Computed values

- monoclinic ZrO2, (V_{O}–Nb_{Zr}) defect complex, charge -2, spin 1/2, on the O site with 4 Zr at a mean 2.21 Å, about C1 symmetry, nucleus: Zr with 7 O at 2.05 to 2.28 Å, 3.47 Å from the atom with the most spin: PBEsol on HSE06 geometries (remark: hardly checked against measurements for such a metal; the isotropic part lacks core polarization) axial ⁹¹Zr hyperfine coupling b (A∥ = a + 2b) 0.51 MHz
- HfZrO4 [Pc], Sr on Hf's site next to Y on Hf's site, polar orthorhombic phase, Hf and Zr in alternate (001) planes, charge 0, spin 1/2, about C1 symmetry, nucleus: Zr with 7 O at 2.08 to 2.30 Å, 2.11 Å from the atom with the most spin: r2SCAN on HSE06 geometries (remark: a lower, rearranged state exists; the isotropic part lacks core polarization; in a test radical the isotropic part was over 25% off the all-electron value) axial ⁹¹Zr hyperfine coupling b (A∥ = a + 2b) 0.34 MHz
- zircon (ZrSiO4), (H_{i}–F_{O}) defect complex, charge +1, spin 1/2, about C1 symmetry, nucleus: Zr with 7 O at 2.12 to 2.49 Å and 1 F at 2.35 Å, with the most spin: PBEsol on HSE06 geometries (remark: hardly checked against measurements for such a metal; this charge is never the stable one; the orbital term is left out, and may be large; the isotropic part lacks core polarization) axial ⁹¹Zr hyperfine coupling b (A∥ = a + 2b) 20.0 MHz